Simulation summary

monoclinic NbS2 (Cm) | r2SCAN+D3(BJ) | density of states within about 0.4 eV of the Fermi level: 0.697 states/eV per atom | shear modulus (Hill average): 28.99 GPa | Young's modulus (Hill average): 73.59 GPa | Poisson's ratio (Hill average): 0.269
SnSi5 (P1), Ga substituting for Si (site 8 of 10), 1 in 30 | PET-OMAD-S (machine-learned potential) | substitution energy: 0.02 eV
HfMnIr2Co2Al2 (P-4m2), neutral Co-on-Hf antisite, 32-atom cell | PBEsol+DMFT | largest lasting moment of a d shell in the paramagnet: 3.621 μB | largest instantaneous moment of a d shell: 3.776 μB
trigonal Sn2NiAuPd(11-20) slab (P3m1), 6.6 Å thin film | DFT (LDA) (remark: doubtful) | density of states within about 0.2 eV of the Fermi level: 0.477 states/eV per atom